DFT results

* La6 O12 Zr1 (No. 148): r2SCAN abs(C_Q) for Zr 49.1 MHz, frequency of the uppermost Zr NQR line 14.7 MHz
* Mn2Co4Ga2C (I4/mmm): r2SCAN abs(C_Q) for Co 35.2 MHz, frequency of the uppermost Co NQR line 7.20 MHz, V_zz at the Ga nucleus 1.77 ×10²¹ V/m², Ga-site field-gradient asymmetry parameter 0.00, abs(C_Q) for Ga 7.30 MHz, frequency of the uppermost Ga NQR line 3.65 MHz
* Cl4 Ga2 I4 Pt1 (No. 12): r2SCAN+rVV10 abs(C_Q) for I 1045 MHz, frequency of the uppermost I NQR line 304 MHz
* Ga6 Ir7 Sc4 (No. 229): r2SCAN abs(C_Q) for Ga 8.22 MHz, frequency of the uppermost Ga NQR line 4.11 MHz